Computed values

UBC (uranium borocarbide) (Cmcm), (100) slab, 3.6 Å thick | PBEsol+SOC (remark: doubtful: it includes the strain energy of another functional's geometry) | surface energy σ: 2.71 J/m^2
titanium vanadium niobium oxide TiV$_{2}$NbO$_{8}$ (Pm), F$_{O}$ defect (site 4 of 8), site fraction 1/16 | WC | density of electronic states g(E) within roughly 0.4 eV on either side of the Fermi level: 0.368 states/eV per atom | spin polarization around the Fermi energy: 56.30 % | total spin moment m$_{s}$ of the cell: 6.758 Bohr magnetons | highest spin magnetic moment among all atomic sites: 1.669 Bohr magnetons
ordered CdSe$_{0.5}$Te$_{0.5}$ (Cm) | GGA-PBEsol | cell volume per atom: 31.1 Å³/atom
WO$_{2}$F$_{2}$ (tungsten difluoride dioxide), Nb$_{W}$ defect in a sheet, 25% Nb-doped | HISS | EA: 8.33 eV
cesium lead chromium chloride Cs$_{2}$PbCrCl$_{6}$ (I4/m), Bi$_{Pb}$ defect, site fraction 1/4 | HSE (remark: doubtful: the run may have ended in a false, metastable or unconverged electronic or spin state) | density of electronic states g(E) within roughly 0.4 eV on either side of the Fermi level: 0.102 states/eV per atom
CuInTeS (Cc) | HSE | calculated electronic band gap: 1.12 eV
zirconium telluride Zr$_{3}$Te (P4/mmm), (110) slab, 7.8 Å thick | GGA-PBEsol | workfunction: 3.81 eV
titanium niobium silicide Ti$_{5}$Nb$_{5}$Si$_{6}$ (Cm) | HSE | density of electronic states g(E) within roughly 0.4 eV on either side of the Fermi level: 0.551 states/eV per atom